{"formula": "Sr3CaSe4", "sg": "Cmmm", "xc": "r²SCAN+SOC", "valence split off energy [eV]": 0.40, "valence spin splitting [meV]": 0.00, "valence spin splitting coefficient α [eV Å]": 0.00, "conduction spin splitting [meV]": 0.00, "conduction spin splitting coefficient α [eV Å]": 0.00}
{"formula": "Sr4Bi6O19", "sg": "I23", "xc": "r²SCAN+SOC", "valence split off energy [eV]": 0.009, "valence spin splitting [meV]": 2, "conduction spin splitting [meV]": 0.00}